First-principles data

At the HISS level, tetragonal CeSc<sub>2</sub>In<sub>3</sub> (#123) shows a DOS within ~0.2 eV of E<sub>F</sub> of 0.736 states/eV per atom.

According to SevenNet-l3i5 (machine-learned potential), monoclinic Sn<sub>2</sub>Ge<sub>3</sub>STe<sub>4</sub> (#12) has a softest optical mode frequency at q = 0 (negative if unstable) of -99.21 cm-1.

According to HSE06+BSE, trigonal CsHgInF<sub>6</sub> (#149) has an exciton binding energy (lowest direct state) of 2.076 eV, a lowest bright exciton energy of 3.708 eV and a refractive index n at 589 nm with electron-hole interaction of 1.580.

According to vdW-DF2, Nb2CS2 (R-3m) (+0.8% uniaxial strain along [11-20]) has a DOS within ~0.2 eV of E<sub>F</sub> of 0.343 states/eV per atom.

At the r2SCAN meta-GGA level, tetragonal Li<sub>10</sub>SiP<sub>2</sub>Se<sub>12</sub> (#105) (-0.5% strain applied along the [100] axis) (remark: doubtful) shows a directionally averaged hole effective mass (harmonic mean) of 2.835 mₑ.

At the DFT (PBEsol) level, trigonal FePtPd<sub>2</sub> (#156) (tetrahedral spin order) shows a total magnetic moment per atom of 0.00 Bohr magnetons per atom.

According to r2SCAN meta-GGA, tetragonal TiAu<sub>4</sub> (#87) has a lattice constant a of 6.533 angstrom, a cell length c of 3.972 angstrom, a mass density of 16.37 g/cm^3, a mean nearest-neighbor separation of 2.807 angstrom, a shortest Au nearest-neighbour distance of 2.798 angstrom and a maximum first-shell Au–neighbour separation r<sub>max</sub> of 3.034 angstrom. When TiAu4 (I4/m) is measured, a = 6.46, c = 3.975 Å (D1a).

At the HSE06 hybrid DFT level, orthorhombic Nb<sub>8</sub>Fe (#69) (under 8 GPa pressure) shows a calculated VBM–CBM gap of 0.00 eV.

At the PET-OMat-S (machine-learned potential) level, A15 Ta3Au (Pm-3n) (-3% biaxial strain in the (111) plane, other dimensions held) shows an E(ε) − E(0) of 41.55 meV per atom and an avg. in-plane stress (+ = tension) of -13.47 GPa.

At the rev-vdW-DF2 level, H4GeNBr3 (R3) (remark: doubtful: it relaxed to a cell whose proportions differ from the given one's by over 8%) shows a k at 193 nm of 0.849.

At the HSE06 hybrid DFT level, wurtzite-stannite Cu2HgGeS4 (Pmn21) (+2.25% biaxial strain in the (010) plane) shows a calculated VBM–CBM gap of 1.15 eV. Experimentally, unstrained Cu2HgGeS4 (high-temperature orthorhombic, Pmn21) has a band gap of 1.6 eV.

At the r2SCAN meta-GGA level, tetragonal CeIrAl<sub>4</sub>Si<sub>2</sub> (#123) (remark: doubtful) shows a volume per atom of 17.9 A^3/atom.